Calculated properties

| compound | symmetry | case | functional | result |
|---|---|---|---|---|
| Si$_2$GeO$_6$ | C222 | under biaxial strain of -1.6% in the (001) plane | PBEsol | lattice constant a 5.061 Å; cell parameter along the b axis 8.903 Å; lattice parameter c 5.781 Å; crystallographic density D$_x$ 2.866 g/cm3; average nearest-neighbour interatomic distance 1.627 Å; shortest Ge–neighbor distance in the first coordination shell 1.728 Å |
| Ho-Co-Ga compound HoCo5Ga | Pnma | - | PBE | lattice constant a 7.863 Å; cell parameter along the b axis 4.769 Å; lattice parameter c 10.03 Å |